[GGA-PBE] SmPd2O4 (I41/a): mean atomic volume = 12.6 Å3/atom
[r2SCAN+D4] NbSiBr₈ (C2/m), spin polarisation off: mean atomic volume = 31.6 Å3/atom